Simulation summary

Calculations on alpha-Be3N2 with r²SCAN yield a formation energy of -1.2 eV/atom. Experiment gives it a formation enthalpy of -569 kJ/mol (298 K). Calculations on RbCuSe in P63/mmc with HSE yield a formation energy of -0.8 eV/atom.